MoV<sub>2</sub>TaO<sub>6</sub> (space group R3) / DFT-PBE (remark: doubtful) / volume: 11.0 Å³ per atom
LuOI (space group P4/nmm), ε<sub>biax</sub> = -2% in the (001) plane / HSE06@PBE / computed bandgap energy: 4.06 eV
Ga<sub>5</sub>Y<sub>2</sub>N<sub>7</sub> (space group R-3m) / DFT-PBEsol / orientationally averaged effective hole mass (harmonic average): 0.707 m_e
κ-AlCo<sub>3</sub>C / DFT-PBE / ρ<sub>calc</sub>: 6.982 g/cm3 / mean NN distance: 2.012 Å / cell parameter a: 3.716 Å / mean Al-site bond distance (CN = 12): 2.628 Å
AlGa<sub>2</sub>As<sub>2</sub>Sb (space group Cm), -0.75% uniaxial strain parallel to [001] / PET-OMAD-S+D3(BJ) (machine-learned potential) / E(ε) − E(0): 0.245 meV atom⁻¹ / σ<sub>uniaxial</sub> (tensile > 0): -0.447 GPa
MgGeO<sub>2</sub> (space group P4mm), 3 GPa / GLLB-SC / conduction-band effective mass: 0.52 m_e
Ir3Pd (space group Pm-3m) / PET-OMat-S (machine-learned potential) (remark: without LO-TO splitting) / highest optical phonon frequency at Γ: 201 cm^-1
SnPbTi<sub>2</sub>O<sub>6</sub> (space group R-3) / DFT-PBE / E<sub>form</sub>: -2.16 eV per atom
Ti<sub>3</sub>Ca<sub>2</sub>BaO<sub>9</sub> (space group Cmmm) / DFT-r2SCAN / maximum distance from O to its first-shell neighbors: 1.972 Å
GaAs, -1.5% uniaxial strain parallel to [111] / PBE+D3(BJ) / lowest optical phonon frequency at Γ (imaginary shown as negative): 270.2 cm^-1
Pb2ZrTiO6 (space group P4mm), +1.6% biaxial strain in the (001) plane / DFT-PBEsol (remark: doubtful) / conduction-band effective mass: 0.84 m_e
NiTiSi<sub>2</sub> (space group P4/mmm) / PET-MAD-S 1.6 (machine-learned potential) / volume: 12.5 Å³ per atom